DFT results

3C-SiC (F-43m), P on Si's site next to a vacancy of Si, 3C polytype, charge 0, spin 3/2, about Cs symmetry, nucleus: Si with 4 C at 1.84 to 1.90 Å, 3.72 Å from the atom with the most spin, mean of 2 alike / r2SCAN on HSE06 geometries / ∫(ρ↑ − ρ↓) dV over the atom's Voronoi cell 0.005 electrons
o-HfO₂ (Pca2₁), defect pair of tantalum at the hafnium position and the hydrogen interstitial, charge -3, spin 1/2, about C1 symmetry, nucleus: Ta with 1 H at 1.79 Å and 6 O at 2.11 to 2.35 Å, part of the defect and with the most spin / PBEsol on HSE06 geometries (remark: the electron may be partly the host's own) / ∫(ρ↑ − ρ↓) dV over the atom's Voronoi cell 0.539 electrons